First-principles data

According to r2SCAN+rVV10, SbBr2Cl (Pnma) has a theoretical density of 4.14 g/cm³ and a cohesive energy per atom of 2.57 eV atom⁻¹.